Simulation summary

- ordered PuSe0.25S0.75 [Pm-3m], neutral point defect V(S), 32 atoms/cell: GGA-PBEsol mean density of states in a window of roughly ±0.4 eV centred on EF 2.973 states/eV per atom, spin polarization around the Fermi energy 88.17 %, cell spin magnetic moment 91.42 μB, max. atomic spin moment ms 4.981 μB
- W6Co3NiAl6 intermetallic [P-6]: HSE (remark: doubtful: it includes the strain energy of another functional's geometry) mixing energy relative to W3Co2Al3 and W3Ni2Al3 in the P-62m structure 1.737 meV per atom
- ordered Hf0.5Zr0.25Ti0.25N(11-20) slab [R-3m], film thickness 4.7 Å: rev-vdW-DF2 mean density of states in a window of roughly ±0.2 eV centred on EF 0.620 states/eV per atom
- Sn2SiGe3 [I-4m2]: PET-OMat-S (machine-learned potential) C44 42.99 GPa, isotropic Poisson ratio (VRH) 0.230, empirical Vickers hardness estimate 5.065 GPa, aggregate compressional wave velocity VP 4.400 km s⁻¹, polycrystalline transverse sound velocity 2.605 km s⁻¹, elastic-constant Debye temperature TD 286.1 K
- ScTiPd2 intermetallic [P4/mmm], neutral point defect Sc(Pd), 32 atoms/cell: optB88-vdW mean density of states in a window of roughly ±0.4 eV centred on EF 1.195 states/eV per atom
- CaMg2Cu4, (100) film, about 13 Å thick (on the ordered crystal's own axes), with Co for the outermost Cu: r²SCAN mean density of states in a window of roughly ±0.2 eV centred on EF 0.541 states/eV per atom, spin polarization around the Fermi energy -28.23 %, max. atomic spin moment ms 1.937 μB
- LaZn2GaAl intermetallic, (100)-cut slab, ~10 Å slab cut parallel to {100} of the tetragonal parent structure, with Pb occupying the outermost Al sites: HSE calculated electronic band gap 0.00 eV
- rutile ruthenia(110) slab, film thickness 9.5 Å: r²SCAN electron work function 5.43 eV [measured: RuO2 (P42/mnm): work function = 4.95 eV (uniformly oxidised above 600 C)]
- uranium tetraaluminide (UAl4) [Imma], (100)-oriented surface, film thickness 6.5 Å: GGA-PBEsol (remark: not the ground state) mean density of states in a window of roughly ±0.2 eV centred on EF 1.789 states/eV per atom, spin polarization around the Fermi energy 55.79 %, max. atomic spin moment ms 2.185 μB
- stannite-type copper zinc tin selenide, point defect Ge(Se), x_Ge = 25%: r2SCAN+D3(BJ)-ATM calculated energy gap between occupied and unoccupied states 0.000 eV
- BaSnCuSe3 (barium tin copper selenide) [P21/m], (010)-oriented surface, film thickness 8.3 Å: HSE (remark: doubtful: this k-mesh is coarse for a metal) conduction band minimum below the vacuum level 3.27 eV
- Ti4CrN5 [I4/mmm]: MACE-MPA-0 (machine-learned potential) (remark: not the ground state) wavenumber of the lowest-lying optical phonon at the Brillouin zone centre (negative if imaginary) 113.9 1/cm